Calculated properties

Within TM, PbSnSSe(010) [P2₁/m, no. 11] (8.4 Å thick film) is found to have an E_vac − E_CBM of 3.4 eV. A neutral vacant calcium site (Va_Ca) in Ca₃Ag₃As₂Sb [P31m, no. 157] (supercell size: 27 atoms, reference: pure elements) was studied in GGA-PBEsol, where its formation enthalpy equals 3.3 eV. Within DFT-LDA, MgZnSe₂ [Pmn2₁, no. 31] is found to have an average high-frequency dielectric constant of 6.010 and an isotropically averaged refractive index n(λ → ∞) of 2.452. The neutral lithium interstitial (Liᵢ) in Ca₃CuRhO₆ [C2/c, no. 15] (44-atom host supercell) was studied in GGA-PBEsol (remark: doubtful), where its net magnetic moment of the simulation cell (spin only) equals 1 μ_B.